First-principles data

At the LAK level, AuNi2Sn4 (R-3m, No. 166) (remark: not checked against measurements) shows an a-axis ρ₀λ figure of merit in the constant-mean-free-path approximation of 11.3 ×10⁻¹⁶ Ω m², a (ρ₀λ)_c, constant mean free path of 29.4 ×10⁻¹⁶ Ω m² and a direction-averaged ρ₀λ product (constant mean free path approximation) of 14.2 ×10⁻¹⁶ Ω m². At the LAK level, Ge2Pt3 (Cmcm, No. 63) (remark: not checked against measurements; the lattice has imaginary phonons at 295 K in one or more functionals) shows an a-axis ρ₀λ figure of merit in the constant-mean-free-path approximation of 9.28 ×10⁻¹⁶ Ω m², a resistivity–mean free path product for transport along b, constant-λ approximation of 15.9 ×10⁻¹⁶ Ω m², a (ρ₀λ)_c, constant mean free path of 16.5 ×10⁻¹⁶ Ω m² and a direction-averaged ρ₀λ product (constant mean free path approximation) of 13.0 ×10⁻¹⁶ Ω m². According to RPBE, CaAg2 (Imma) (remark: not checked against measurements) has an a-axis ρ₀λ figure of merit in the constant-mean-free-path approximation of 12.6 ×10⁻¹⁶ Ω m², a resistivity–mean free path product for transport along b, constant-λ approximation of 20.3 ×10⁻¹⁶ Ω m², a (ρ₀λ)_c, constant mean free path of 16.0 ×10⁻¹⁶ Ω m² and a direction-averaged ρ₀λ product (constant mean free path approximation) of 15.7 ×10⁻¹⁶ Ω m². According to DFT (PBEsol), D1a Ni4W (remark: not checked against measurements) has an a-axis ρ₀λ figure of merit in the constant-mean-free-path approximation of 14.1 ×10⁻¹⁶ Ω m², a (ρ₀λ)_c, constant mean free path of 8.98 ×10⁻¹⁶ Ω m² and a direction-averaged ρ₀λ product (constant mean free path approximation) of 11.9 ×10⁻¹⁶ Ω m². At the r2SCAN+SOC level, AlLu2Ni2 (Immm, No. 71) (remark: not checked against measurements) shows an a-axis ρ₀λ figure of merit in the constant-mean-free-path approximation of 9.26 ×10⁻¹⁶ Ω m², a resistivity–mean free path product for transport along b, constant-λ approximation of 28.6 ×10⁻¹⁶ Ω m², a (ρ₀λ)_c, constant mean free path of 13.4 ×10⁻¹⁶ Ω m² and a direction-averaged ρ₀λ product (constant mean free path approximation) of 13.8 ×10⁻¹⁶ Ω m².